Calculated properties

Sm2Ru5Ga9 [I4/mmm, No. 139] by r²SCAN → avg. Bader vol. (Sm) 17.3 Å3, avg. Bader vol. (Ru) 18.5 Å3, avg. Bader vol. (Ga) 14.3 Å3
K2Mn3O7 [P-1, No. 2] by r2SCAN+U → avg. Bader vol. (K) 19.7 Å3, avg. Bader vol. (Mn) 6.8 Å3, avg. Bader vol. (O) 13.5 Å3
Co5Pt4 [I4/mmm, No. 139] by r²SCAN → avg. Bader vol. (Co) 10.3 Å3, avg. Bader vol. (Pt) 16.6 Å3
Y4CuGa3 [P4/mmm, No. 123] by r²SCAN → avg. Bader vol. (Y) 17.1 Å3, avg. Bader vol. (Cu) 24.4 Å3, avg. Bader vol. (Ga) 28.6 Å3